First-principles data

diamond (C) | GLLB-SC | computed widest gap near the Fermi level 5.379 eV | computed gap between filled and empty levels 5.379 eV; vs lab value: band gap 5.4 eV (diamond, 298 K)